First-principles data

PBEsol on HSE06 bands + spin-orbit coupling gives 3R-MoSe$_{2}$ (-0.75% uniaxial strain along [11-20]) (remark: doubtful) an average hole mobility perpendicular to the stress at 300 K of 165.7 cm2/V·s.